Simulation summary

Zn₂AsBr (space group P-4m2); HSE06; calculated minimum direct band gap 2.166 eV